DFT results

compound  space group  system  method  remark  result
antifluorite magnesium silicide  -  S$_{\mathrm{Si}}$, site fraction 1/16  HSE  doubtful: it includes the strain energy of another functional's geometry  substitution energy -0.73 eV
Li$_{2}$SnS$_{2}$Se  Cmc2$_{1}$, No. 36  -  HSE  -  hole mass (harmonic mean over directions) 0.737 m_e
MgLa$_{7}$  Fm$\bar{3}$m, No. 225  neutral V$_{\mathrm{La}}$ (next to 10 La and 2 Mg), 32-atom host supercell  WC  -  density of states within about 0.4 eV of the Fermi level 1.403 states/eV per atom
Hf4TiVN4  Cm  -  HSE  -  calculated band gap 0.00 eV
Zr$_{3}$AlN  Cmcm, No. 63  Hf$_{\mathrm{Zr}}$ (14-fold site), dopant: Hf, 8.33%  OFR2  -  density of states within about 0.4 eV of the Fermi level 0.586 states/eV per atom
ZrSnO$_{4}$  C2/c, No. 15  (0 0 1) surface, thickness t = 3.8 Å  HSE  -  surface energy 0.91 J/m²
CaIrIn$_{4}$  Pmma, No. 51  (0 0 1) surface, thickness t = 22.3 Å  HSE  doubtful: it includes the strain energy of another functional's geometry  surface energy 0.96 J/m²
MgPdAuZn  F$\bar{4}$3m, No. 216  (1 1 0) surface, thickness t = 6.6 Å  r²SCAN  -  mean distance to the nearest neighbour 2.658 Å; distance between the film's outermost nuclei 4.808 Å; shortest distance between two atoms 2.577 Å